First-principles data

The etch step (*O)3Si(NH2) + H2O(g) → (*O)2Si(NH2)(OH) + *OH (H2O breaking the Si-O back bond) on (101)-oriented α-cristobalite SiO2 with 4.9 single surface silanol groups per square nanometer (simulation box with 1.63 nm² in-plane area) was studied in rev-vdW-DF2//r²SCAN+rVV10 (remark: r2SCAN+rVV10 missed its lab check on barriers), where its activation barrier relative to the adsorbed reactants equals 1.70 eV.